DFT results

β-Si3N4(0001) with 6.0 NH2 and 6.0 NH per nm², surface N atom (bonded to H and Si, and to W of the adsorbate; accepting an H bond from N, donating an H bond to N; level with the adsorbate-free surface's top heavy atom) beside the adsorbed product of the step N-H* + W(NtBu)2(NMe2)2 → N-W(NtBu)2(NMe2)* + HNMe2, coverage 0.67 per nm²; r2SCAN+rVV10 (remark: the product may have lower forms); bond length N-H: 1.03 Å; bond length N-Si: 1.73 Å; bond length N-W (to the adsorbate): 1.97 Å; hydrogen-bond length from H to its acceptor (accepted from N): 2.40 Å; hydrogen-bond length from H to its acceptor (donated to N): 1.97 Å
clean TiN(100) slab, N atom (bonded to H, C and N; donating an H bond to N) of intact adsorbed 1,2,4-triazole, surface coverage 0.86 nm⁻²; r2SCAN+rVV10; bond length N-H: 1.02 Å; bond length N-C: 1.34 Å; bond length N-N: 1.35 Å; hydrogen-bond length from H to its acceptor (donated to N): 2.13 Å; height above the adsorbate-free surface's top heavy atom: 2.8 Å
NH2/H-terminated Si(100)-(2×1) (one of each per dimer, all NH2 on the same side of the dimer row), surface N atom (bonded to 2 H and Si; level with the surface's top heavy atom; one of 4 alike); r2SCAN+rVV10; bond length N-H: 1.01 Å; bond length N-Si: 1.74 Å
bare Ir(111), N atom (in NH2; bonded to 2 H, and to 2 Ir of the surface; one of 2 alike) of the adsorbed product of the step N2H4 → NH2* + NH2* (N2H4 dissociates at its N-N bond), coverage 0.98 per nm²; r2SCAN+rVV10 (remark: the product may have lower forms); bond length N-H: 1.02 Å; shortest bond length N-Ir (to the surface): 2.06 Å; longest bond length N-Ir (to the surface): 2.10 Å; height above the adsorbate-free surface's top heavy atom: 1.8 Å